crystal  symmetry  case  functional  remark  result  expt.
CuGaSTe  R3m  (11-20) surface, 6.0 Å film  AM05  -  electron affinity 4.48 eV  -
ordered W0.8Mo0.2N  Amm2  -  WC  -  DOS within ~0.4 eV of EF 0.515 states/eV per atom  -
Ga2BP3  Pm  indium substituting for gallium (site 4 of 4), 1 in every 8 substituted  revPBE+D3  -  calculated largest energy gap near the Fermi level 0.724 eV; calculated gap between the highest occupied and lowest unoccupied levels 0.724 eV  -
Ta3GeSi5  C2  (001) facet, 13.3 Å thick  PBE  -  ⟨dNN⟩ 2.573 Å; vertical distance between the film's topmost and bottommost nuclei 11.47 Å; shortest nearest-neighbor distance 2.550 Å  -
CuH2  P42/mnm  (100) facet, 8.3 Å thick  LDA  -  DOS within ~0.2 eV of EF 0.119 states/eV per atom  -
B-phase vanadium dioxide  -  (001) facet, 12.3 Å thick  revPBE  -  DOS within ~0.2 eV of EF 0.439 states/eV per atom; electron spin polarization in an energy window around EF 99.89 %; max. atomic spin moment ms 1.322 Bohr magnetons  -
Fe2Ni3  C2/m  (100) facet, 10.8 Å thick  PBEsol  doubtful: it includes the strain energy of another functional's geometry  surface formation energy 2.99 J/m^2  -
hcp Ag  P63/mmc  -  SCC-DFTB (tight binding)  -  DOS within ~0.4 eV of EF 0.340 states/eV per atom  -
Hf2Al3  Fdd2  neutral missing aluminum atom (11-fold site), 30-atom simulation cell, Hf-rich chemical potentials  SevenNet-l3i5 (machine-learned potential)  -  defect formation enthalpy ΔHf 1.01 eV  -
SnZnSe2  R3m  nanosheet, 2 monolayers  HSE06@PBE  -  calculated band gap 1.29 eV  -
low cristobalite (silica)  -  neutral hydrogen interstitial, 24-atom simulation cell, O-rich chemical potentials  PBEsol  -  defect formation enthalpy ΔHf 2.40 eV  -
TaNbW3  I4mm  -  PBEsol  doubtful: it includes the strain energy of another functional's geometry  formation energy from the elements -0.06 eV per atom  -
PdNi  Pmmn  (001) facet, 21.6 Å thick  PBE  -  ⟨dNN⟩ 2.543 Å; vertical distance between the film's topmost and bottommost nuclei 20.03 Å; shortest nearest-neighbor distance 2.507 Å  -
Fe3MnPtNi  P4mm  -  PBEsol  doubtful  volume 11.6 Å3/atom  -
PdNiSi2  P21/m  gold substituting for palladium, 1 in every 8 substituted  r2SCAN+rVV10+SOC  -  DOS within ~0.4 eV of EF 0.321 states/eV per atom  -
Mg5ZnO6  Cmmm  -  PBEsol  -  calculated largest energy gap near the Fermi level 2.733 eV; calculated gap between the highest occupied and lowest unoccupied levels 2.733 eV  -
Rb2WCl6  Fm-3m  neutral missing chlorine atom, 36-atom simulation cell, with respect to the elemental phases  PET-OMAD-S (machine-learned potential)  -  defect formation enthalpy ΔHf 3.21 eV  -
titanium disulfide  P-3m1  neutral titanium interstitial, 27-atom supercell  r2SCAN+rVV10  -  DOS within ~0.4 eV of EF 0.363 states/eV per atom  -
ordered YSc0.5Al0.5N2  Cm  -  MACE-MPA-0 (machine-learned potential)  -  volume 12.8 Å3/atom  -
PtNiGeSi  Pmc21  (010) facet, 5.9 Å thick  PBEsol  -  DOS within ~0.2 eV of EF 0.627 states/eV per atom  -
TaMoAs2I2  Cm  -  MACE-MPA-0 (machine-learned potential)  doubtful: it includes the strain energy of another functional's geometry  formation energy from the elements -0.01 eV per atom  -
marcasite-type RuP2  Pnnm  Co substituting for Ru, 1 in 8  PBE  doubtful: the moment doesn't fit the electron count, so bands are partly filled on this k-mesh  calculated gap between the highest occupied and lowest unoccupied levels 0.000 eV  -
copper  -  substitutional palladium, 1 in every 27 substituted  PBEsol  -  DOS within ~0.4 eV of EF 0.278 states/eV per atom  -
As2Te3  C2/m  neutral Te vacancy (site 2 of 3), 30-atom cell, As-rich  PBE+D3(BJ)  doubtful  defect formation enthalpy ΔHf 1.27 eV  -
rock-salt titanium carbide  -  (110) facet, 9.1 Å thick  MEAM (force field)  -  surface formation energy 3.57 J/m^2  TiC (Fm-3m): mean surface energy = 1.19 J/m² (polycrystal)
HfZrS2TeSe  C2  -  PBEsol  -  average bond length from Se to its 2 closest atoms 2.517 Å; average bond length from Te to its 2 closest atoms 2.731 Å  -
Al4Zr2C5  R-3m  neutral missing carbon atom (next to 3 Al and 3 Zr), 33-atom supercell  BLYP  -  DOS within ~0.4 eV of EF 0.154 states/eV per atom  -
ordered InSb0.5As0.5  P-4m2  -  PBE  -  bulk modulus B 42 GPa  -
hcp Co  P63/mmc  (0001) surface, 5.9 Å film  PBEsol  -  ⟨dNN⟩ 2.414 Å; vertical distance between the film's topmost and bottommost nuclei 3.909 Å; shortest nearest-neighbor distance 2.414 Å  -
SrCu2O3  Pmmn  -  r2SCAN+D4  -  volume 13.0 Å3/atom  -
Sc2GeSiO7  Cm  -  PBE  doubtful: it includes the strain energy of another functional's geometry  formation energy from the elements -2.80 eV per atom  -
WMoS3Se  Pm  sheet, 2 layers  GLLB-SC  doubtful  effective mass of electrons 0.48 m0  -